Within time-dependent r²SCAN, CrRuB8 [Fdd2] is found to have a main peak of electron energy loss by TDDFT of 26.4 eV. Within time-dependent LDA, Os6ReMo [P-6m2] is found to have a main peak of electron energy loss by TDDFT of 30.0 eV. Within time-dependent r²SCAN, type-II clathrate Si is found to have a main peak of electron energy loss by TDDFT of 15.3 eV. Tc [P63/mmc] was studied in time-dependent r²SCAN, where its main peak of electron energy loss by TDDFT equals 28.3 eV. Within time-dependent r²SCAN, WTiB4 [Immm] is found to have a main peak of electron energy loss by TDDFT of 25.1 eV. Within time-dependent r²SCAN, PtOsRe8 [P-3m1] is found to have a main peak of electron energy loss by TDDFT of 29.2 eV. Within time-dependent r²SCAN, AlS [Pnnm] is found to have a main peak of electron energy loss by TDDFT of 17.3 eV. Within time-dependent r²SCAN, SiB [P63/mmc] is found to have a main peak of electron energy loss by TDDFT of 20.8 eV. Within time-dependent r²SCAN, Li5Si2B12 [P-1] is found to have a main peak of electron energy loss by TDDFT of 19.1 eV. Ti8C3N2 [C2/m] was studied in time-dependent r²SCAN, where its main peak of electron energy loss by TDDFT equals 20.9 eV. Within time-dependent r²SCAN, Tc7OsN4 [P6_3/mmc] is found to have a main peak of electron energy loss by TDDFT of 30.4 eV. Tc4Os4CN [P3m1] was studied in time-dependent r²SCAN, where its main peak of electron energy loss by TDDFT equals 30.5 eV. Within time-dependent r²SCAN, VS3 [Pnnm] is found to have a main peak of electron energy loss by TDDFT of 22.0 eV. Within time-dependent r²SCAN, K3SrTe [P4/nmm] is found to have a main peak of electron energy loss by TDDFT of 8.7 eV. AlLiSiS4 [I-4] was studied in time-dependent r²SCAN, where its main peak of electron energy loss by TDDFT equals 19.1 eV. Ir2Rh [Immm] was studied in time-dependent r²SCAN, where its main peak of electron energy loss by TDDFT equals 34.2 eV. Within time-dependent LDA, Re8RuOs [Amm2] is found to have a main peak of electron energy loss by TDDFT of 28.9 eV. Mo5Si3C Nowotny phase was studied in time-dependent r²SCAN, where its main peak of electron energy loss by TDDFT equals 23.4 eV. Within time-dependent r²SCAN, NbHfC2 [I4_1/amd] is found to have a main peak of electron energy loss by TDDFT of 23.5 eV. Within time-dependent r²SCAN, VS [P6_3/mmc] is found to have a main peak of electron energy loss by TDDFT of 22.4 eV. Within time-dependent r²SCAN, IrRe8W [Amm2] is found to have a main peak of electron energy loss by TDDFT of 28.5 eV. WMoC2 [P-6m2] was studied in time-dependent r²SCAN, where its main peak of electron energy loss by TDDFT equals 27.9 eV. SnAlLiS4 [I-4] was studied in time-dependent r²SCAN, where its main peak of electron energy loss by TDDFT equals 18.0 eV. Within time-dependent r²SCAN, pyrite-type SnN2 is found to have a main peak of electron energy loss by TDDFT of 21.5 eV. Within time-dependent r²SCAN, 2H-VS2 is found to have a main peak of electron energy loss by TDDFT of 21.8 eV. Within time-dependent r²SCAN, Al3BC [Pnma] is found to have a main peak of electron energy loss by TDDFT of 18.6 eV. BeS2 [Pa-3] was studied in time-dependent r²SCAN, where its main peak of electron energy loss by TDDFT equals 22.4 eV. Tb4CO3 [P2/c] was studied in time-dependent r²SCAN, where its main peak of electron energy loss by TDDFT equals 37.2 eV. Within time-dependent r²SCAN, Mn3Ir [P63/mmc] is found to have a main peak of electron energy loss by TDDFT of 25.3 eV. wurtzite AlP [P63mc] was studied in time-dependent LDA, where its main peak of electron energy loss by TDDFT equals 16.6 eV. Within time-dependent r²SCAN, IrRe7 [P-6m2] is found to have a main peak of electron energy loss by TDDFT of 29.0 eV. Within time-dependent r²SCAN, PtIr2 [Pnma] is found to have a main peak of electron energy loss by TDDFT of 34.1 eV.